CCCHCHCC* → CCCHCCC* + H* on Al/Ir-terminated IrAl(110)
functional: harmonic transition-state theory on RPBE//rev-vdW-DF2
remark: a much lower path may exist
log10(k<sub>f</sub>/s⁻¹) at 200 °C: -7.9
log10(k<sub>f</sub>/s⁻¹) at 300 °C: -4.1
log10(k<sub>f</sub>/s⁻¹) at 400 °C: -1.3
log10 of the reverse rate constant in s⁻¹ at 300 °C, per site at unit coverages: 1.5

SiH<sub>3</sub>N(CH<sub>3</sub>)<sub>2</sub>* → SiH<sub>2</sub>N(CH<sub>3</sub>)<sub>2</sub>* + H* on C49 TiSi<sub>2</sub>(021) (Si-terminated, a < c < b setting)
functional: harmonic transition-state theory on rev-vdW-DF2
remark: this method missed its lab check on barriers; the surface itself rearranges
log10(k<sub>f</sub>/s⁻¹) at 200 °C: 12.7
log10(k<sub>f</sub>/s⁻¹) at 300 °C: 12.8
log10(k<sub>f</sub>/s⁻¹) at 400 °C: 12.9
log10 of the reverse rate constant in s⁻¹ at 300 °C, per site at unit coverages: 9.3
log10 of the reaction probability per incident gas molecule at 300 °C: 0.0

surface reaction CH<sub>2</sub>N* → CH<sub>2</sub>* + N* on the Al-terminated γ-TiAl(110) surface
functional: harmonic transition-state theory on r²SCAN+rVV10//rev-vdW-DF2
remark: the same calculation in rev-vdW-DF2 missed its lab check on barriers; the slab's lower magnetic state isn't used
log10(k<sub>f</sub>/s⁻¹) at 200 °C: -0.1
log10(k<sub>f</sub>/s⁻¹) at 300 °C: 2.2
log10(k<sub>f</sub>/s⁻¹) at 400 °C: 3.8
log10 of the reverse rate constant in s⁻¹ at 300 °C, per site at unit coverages: -9.2

elementary step Ti(NH<sub>2</sub>)F<sub>3</sub>* → TiF<sub>3</sub>* + NH<sub>2</sub>* on TiN(100) with mixed N/Ti termination
functional: harmonic transition-state theory on r²SCAN+rVV10//rev-vdW-DF2
remark: the same calculation in rev-vdW-DF2 missed its lab check on barriers
log10(k<sub>f</sub>/s⁻¹) at 200 °C: -7.8
log10(k<sub>f</sub>/s⁻¹) at 300 °C: -4.0
log10(k<sub>f</sub>/s⁻¹) at 400 °C: -1.4
log10 of the reverse rate constant in s⁻¹ at 300 °C, per site at unit coverages: 11.0